- vacuum-separated HfO₂ (011) slab containing 6 cation planes and constructed from the non-centrosymmetric orthorhombic structure (space group Pca2_1), polar along c, added OH⁻/H⁺ ion pairs at 1 per 37 Å² cell, anion on the positive face and cation on the negative: r2SCAN+rVV10 (remark: not checked against measurements) ⟨q_Bader⟩ of cations in cation layer 1 (numbered from the surface that P points to) 2.61 e, ⟨q_Bader⟩ of cations in cation layer 2 (numbered from the surface that P points to) 2.64 e, ⟨q_Bader⟩ of cations in cation layer 3 (numbered from the surface that P points to) 2.66 e, ⟨q_Bader⟩ of cations in cation layer 4 (numbered from the surface that P points to) 2.65 e, ⟨q_Bader⟩ of cations in cation layer 5 (numbered from the surface that P points to) 2.67 e, ⟨q_Bader⟩ of cations in cation layer 6 (numbered from the surface that P points to) 2.61 e
- substrate-free Hf₀.₅Zr₀.₅O₂ film 4 cation layers thick, cut parallel to the (111) plane of the non-polar Pbcn crystal, pristine surface, alternating planes of hafnium and zirconium, indexed using lattice parameters 4.9, 5.7 and 5.2 Å: r2SCAN+rVV10 (remark: not checked against measurements; it may have no barrier to the lower form; only metastable) mean cation Bader charge QB in cation layer 1 from the higher-vacuum-level side 2.62 e, mean cation Bader charge QB in cation layer 2 from the higher-vacuum-level side 2.68 e, mean cation Bader charge QB in cation layer 3 from the higher-vacuum-level side 2.68 e, mean cation Bader charge QB in cation layer 4 from the higher-vacuum-level side 2.63 e